Calculated properties

| compound | symmetry | system | theory | work function [eV] |
|---|---|---|---|---|
| TiS | P-6m2 | (11-20) surface, 8.0 Å film | DFT-LDA | 3.91 |